* YCo2P2 (I4/mmm): DFT (r2SCAN) (remark: without LO-TO splitting) ω_max(Γ) 383 cm⁻¹
* Au2Bi3 (P63/mmc): DFT (PBEsol) (remark: without LO-TO splitting) ω_max(Γ) 121 cm⁻¹
* orthorhombic MnOs6Ga6 (Immm, #71): PET-OMat-S (machine-learned potential) (remark: doubtful: it relaxed to a cell whose proportions differ from the given one's by over 8%; without LO-TO splitting) ω_max(Γ) 277 cm⁻¹
* tetragonal Cs2HI (P4/mbm, #127), biaxially strained by +0.5% in the (001) plane: DFT (r2SCAN) (remark: without LO-TO splitting) ω_max(Γ) 605 cm⁻¹
* SF6 (Im-3m), at 6 GPa: MACE-MPA-0+D3(BJ) (machine-learned potential) (remark: without LO-TO splitting) ω_max(Γ) 822 cm⁻¹
* FePtPd14 (Amm2): PET-OMat-S (machine-learned potential) (remark: without LO-TO splitting) ω_max(Γ) 219 cm⁻¹
* cubic YOs2 (Fd-3m, #227): DFT (PBEsol) (remark: without LO-TO splitting) ω_max(Γ) 218 cm⁻¹
* orthorhombic TiV2CrN4 (Cmmm, #65): PET-OMat-S (machine-learned potential) (remark: without LO-TO splitting) ω_max(Γ) 606 cm⁻¹
* monoclinic Zn2Pb2GeO8 (C2/m, #12): MACE-MPA-0+D3(BJ) (machine-learned potential) (remark: without LO-TO splitting) ω_max(Γ) 596 cm⁻¹
* Sc5Co4Si (P4/mmm): DFT (r2SCAN) (remark: without LO-TO splitting) ω_max(Γ) 324 cm⁻¹
* tetragonal EuAgAl3 (I4mm, #107): hybrid DFT (HSE06) (remark: without LO-TO splitting) ω_max(Γ) 321 cm⁻¹
* monoclinic C5H5NO3S (P21/c, #14), pressure: 6 GPa: PET-OMat-S+D3(BJ) (machine-learned potential) (remark: without LO-TO splitting) ω_max(Γ) 3270 cm⁻¹
* rhombohedral In7PAs2Sb4 (R3m, #160): PET-OMAD-S (machine-learned potential) (remark: without LO-TO splitting) ω_max(Γ) 294 cm⁻¹
* rhombohedral Ba2SbBr (R-3m, #166): SevenNet-l3i5 (machine-learned potential) (remark: without LO-TO splitting) ω_max(Γ) 97 cm⁻¹
* tetragonal Co4AgTi5 (P4/mmm, #123): DFT (PBEsol) (remark: without LO-TO splitting) ω_max(Γ) 308 cm⁻¹
* TiSn2S4Se2 (Cm): PET-MAD-S 1.6+D3(BJ) (machine-learned potential) (remark: without LO-TO splitting) ω_max(Γ) 354 cm⁻¹